Simulation summary

Q: What does vdW-DF2 give for monoclinic EuKPSe₄ [No. 11]?
A: The formation enthalpy is -1.00 eV/atom.

Q: What does optB86b-vdW give for CuSCN [Pbca]?
A: The formation enthalpy is 0.16 eV/atom.

Task: estimate the PBE result for o-Ni₄B₃.
Answer: formation enthalpy -0.28 eV/atom
As measured, it has a formation enthalpy of -179.1 kJ/mol (orthorhombic, 298 K).

Task: estimate the SCAN result for CsDyCdSe3 [Cmcm].
Answer: formation enthalpy -1.55 eV/atom

Q: What does vdW-DF3-opt2 give for wulfenite (MoPbO₄)?
A: The formation enthalpy is -1.97 eV/atom.
In the lab, MoPbO4 (I41/a) shows a formation enthalpy of -1.817 eV/atom (wulfenite, 298.15 K).

Task: estimate the r2SCANh result for tetragonal Ag₂KPS₄ [No. 121].
Answer: formation enthalpy -0.63 eV/atom

Q: What does HSE06, corrected for spin-orbit coupling give for 1T-FeI₂?
A: The formation enthalpy is -0.69 eV/atom.
In experiments on FeI2 (P-3m1), the formation enthalpy is -113 kJ/mol (298 K).

Task: estimate the PBE result for orthorhombic NbCuCs₂Se₄ [No. 70].
Answer: formation enthalpy -1.01 eV/atom